Computed values

compound & space group & theory & result \\
\hline
C$_{19}$H$_{13}$Br$_{2}$N$_{3}$O$_{2}$ & C2/c & r2SCAN+rVV10 & mean Bader basin volume (C) 10.0 Å³; mean Bader basin volume (H) 5.9 Å³; mean Bader basin volume (O) 17.8 Å³; mean Bader basin volume (N) 13.0 Å³; mean Bader basin volume (Br) 37.9 Å³ \\
Yb$_{3}$Ge$_{5}$ & P-62m & r2SCAN & mean Bader basin volume (Yb) 16.5 Å³; mean Bader basin volume (Ge) 24.3 Å³ \\